DFT results

r2SCAN meta-GGA predicts that a neutral selenium vacancy defect (site 2 of 5) in ordered Cd0.4Zn0.6Se (R3m, rhombohedral) (40-atom supercell, referenced to the pure elements) has an E_form of 3.94 eV. HSE06 hybrid DFT gives substitutional mercury on the silver site in AlZn2AgTe4 (I-42m, tetragonal) (substituted fraction x = 1/4) a theoretical largest gap near E_F of 1.602 eV and a theoretical HOMO-LUMO gap of 0.000 eV. r²SCANh gives a neutral lithium interstitial in CuY3SiSe7 (P63, hexagonal) (24-site supercell) a theoretical HOMO-LUMO gap of 0.000 eV, a M_tot per cell of 1 μB and a largest on-site spin moment of 0.143 μB. HSE06 hybrid DFT predicts that neutral gold on the indium site in InAu2Ca (Fm-3m, cubic) (32-atom supercell, referenced to the pure elements) (remark: doubtful: it includes the strain energy of another functional's geometry) has an E_form of 0.41 eV.